When the (110) surface of Cu₂TiAl (Fm3̄m) is calculated with RPBE, the ΔE_N (RPBE) is -1.91 eV. We ran r²SCAN on the (101̄0) surface of Hf₅Al₃C (P6₃/mcm) (remark: on (10−10), with the saddle 0.66 eV below the gas) and found that its r2SCAN H₂O(g) dissociative chemisorption barrier is 0.00 eV.